Q: What does PBEsol ΔSCF on r2SCAN+rVV10 geometries give for a surface Zn atom (bonded to 3 S, and to O of the adsorbate; 0.3 Å below the adsorbate-free surface's top heavy atom) beside intact adsorbed MeOH on bare zinc-blende ZnS(110) (θ = 0.82 nm⁻²) (remark: its lab check passed, but had no case like this; its calibration, in a metal, may not carry over)?
A: The Zn 2p3/2 core-level binding energy (CLBE, from the surface's pre-adsorption vacuum level, aligned to one measured peak) is 1027.05 eV.

Q: What does transition-state theory on RPBE//r2SCAN+rVV10 give for the reaction CH3* + H* → CH4(g) (recombinative desorption) at two top atoms that face each other across a trough (Ga-CH3 and N-H) on otherwise clean (10-10)-oriented GaN surface (surface cell area 1.32 nm²) (remark: r2SCAN+rVV10 missed its lab check on barriers)?
A: The log₁₀ of the first-order rate constant for barrier crossing at 700 °C, in s⁻¹ is 5.9, the log₁₀ of the first-order rate constant for barrier crossing at 900 °C, in s⁻¹ is 7.1 and the log₁₀ of the first-order rate constant for barrier crossing at 1100 °C, in s⁻¹ is 8.0.

Task: estimate the DFT-r2SCAN result for lanthanum on the barium site in rhombohedral TiBaO3.
Answer: number of unpaired electrons per defect of charge +1 0.0 and number of unpaired electrons per defect of charge 0 1

Q: What does r2SCAN+rVV10 give for the reaction Si-CH3 + H2S → Si-SH + CH4 of one molecule with one Si-CH3 bond in low-k organosilicate glass (SiCOH) with a 1:3 CH3:Si ratio (Si30C10O55H30 supercell) (transition-state structure for one Si–C bond (initially 1.84 Å) chosen for its low-lying TS, where the attacked Si has 3 O and 1 C neighbors and the leaving C has 3 H and 1 Si, at 111°, 111° and 111° to the bond) (remark: the glass is a bond-switching model)?
A: The net Bader charge of the silicon atom under attack is 3.14 e, the QTAIM charge of the leaving C atom is -0.55 e, the Bader charge on the S atom of the molecule is -0.50 e and the partial charge (Bader) on the transferred H is 0.13 e.

Task: estimate the DFT-r2SCAN result for an O atom (bonded to 1 In and 3 Zn; 3.13 Å from the defect) at interstitial H (charge -1; as H on metal; nearest metals Zn at 1.8 Å, In at 1.9 Å, Zn at 2.3 Å, Zn at 2.9 Å and In at 3.5 Å) in amorphous In-Zn oxide (In:Zn = 2:1) (remark: not checked against measurements; a learned potential made the glass; usually not the lowest form at this charge; without the cell's charged background, about 0.2 eV higher per unit of positive charge; with the core hole its sign may differ).
Answer: initial-state oxygen 1s core-electron binding energy minus its mean value in the film without defects 0.11 eV and initial-state O 1s core-level binding energy shift relative to the same atom in the defect-free structure -0.01 eV

Q: What does ωB97M-V/SMD//B3LYP-D4 with 12 explicit outer waters give for the conversion of [Ti(C2O4)(OH)2(H2O)2] to [Ti(C2O4)2(H2O)3] in water with uptake of C2H2O4 and release of H2O (ligand, in any protonation state: oxalate) (remark: not checked against measurements, and ωB97M-V/SMD's mean absolute error on binding constants is 2.5 log units)?
A: The decimal logarithm of the equilibrium constant K at 25 °C is 1.8 and the standard Gibbs energy of reaction (Δ_rG°) at 25 °C is -10.5 kJ/mol.

Task: estimate the G0W0@ωB97X-D3(BJ)//ωB97X-D3(BJ) result for gaseous BrF2 (name: bromine difluoride) (remark: not checked against measurements).
Answer: binding energy of occupied level 7, counted from the highest, with levels of like energy grouped 15.6 eV, binding energy of occupied level 8, counted from the highest, with levels of like energy grouped 15.6 eV, binding energy of occupied level 9, counted from the highest, with levels of like energy grouped 16.3 eV, binding energy of occupied level 10, counted from the highest, with levels of like energy grouped 16.8 eV, binding energy of occupied level 11, counted from the highest, with levels of like energy grouped 18.0 eV and binding energy of occupied level 12, counted from the highest, with levels of like energy grouped 18.5 eV

Task: estimate the binary-encounter-Bethe (BEB) theory on G0W0 levels//ωB97X-D3(BJ) result for gaseous FeOBr (name: bromooxoiron) (remark: not checked against measurements).
Answer: electron-impact ionisation rate coefficient for Maxwellian electrons at kT = 2 eV 2.1e-16 m³/s, electron-impact ionisation rate coefficient for Maxwellian electrons at kT = 3 eV 1.8e-15 m³/s, electron-impact ionisation rate coefficient for Maxwellian electrons at kT = 5 eV 1.2e-14 m³/s and electron-impact ionisation rate coefficient for Maxwellian electrons at kT = 10 eV 6.2e-14 m³/s

Task: estimate the LAK on r2SCAN+rVV10 geometries result for 2H-WS2 (P63/mmc) with a substitutional Cl_S density of 5.7×10²⁰ cm⁻³ (1.56% of the S sublattice) (layered bulk, q = 0 dopants in a periodic supercell, cell fixed at the host r2SCAN+rVV10 lattice, dopant site m, spin-orbit coupling not included) (remark: not checked against measurements; another form is close in energy, and other methods may prefer it).
Answer: v_doped/v_undoped (conduction band velocity, supercell folding corrected, at the filling level for one electron per dopant) 0.91, Bloch character of the unfolded conduction band at the filling level for one electron per dopant atom 92 %, projection of the conduction band onto Cl atoms at the Fermi energy for one electron per dopant atom 1.2 % and projected weight of the undoped conduction band on the atom to be replaced, at the level one electron per dopant would reach 0.3 %

Task: estimate the DFT-r2SCAN result for grain boundary diffusion of H along the Σ5 (210)[001] symmetric tilt grain boundary in fcc Ir (remark: this method missed its lab check).
Answer: E_m of interstitial H along [001] 0.49 eV and E_m of interstitial H along [1-20] 0.50 eV

Task: estimate the r2SCAN on r2SCAN+rVV10 geometries result for a surface Hf atom (bonded to 7 O, and to Br of the adsorbate; 2.2 Å below the adsorbate-free surface's top heavy atom; one of 2 alike) beside intact adsorbed SiBr4 on hydroxylated (-111) face of monoclinic-phase HfO2 bearing 2.3 terminal and 2.3 bridging OH groups per square nanometer (θ = 0.76 nm⁻²) (remark: partly dissociated, with a bond stretched by over 18%; at best metastable, as a reacted form is lower).
Answer: Q_Bader of Hf (ground state) 2.65 e, net Bader charge of the core-ionized hafnium atom, core-hole charge included 2.78 e and range of initial-state Hf 4f7/2 core-level shifts among like atoms (max − min) 0.18 eV

Task: estimate the transition-state theory with Eckart tunneling on ωB97M-V//ωB97X-D3(BJ) result for the homogeneous gas reaction in which RuCl4 and GeH4 swap ligands to yield RuHCl3 and GeH3Cl (remark: not checked against measurements; a ground state's spin is unsure; spin-contaminated).
Answer: log10 of the ratio of reaction rate to collision rate at 100 °C in the high-pressure limit -13.2, log10 of the ratio of reaction rate to collision rate at 200 °C in the high-pressure limit -11.2, log10 of the ratio of reaction rate to collision rate at 300 °C in the high-pressure limit -9.8 and log10 of the ratio of reaction rate to collision rate at 400 °C in the high-pressure limit -8.8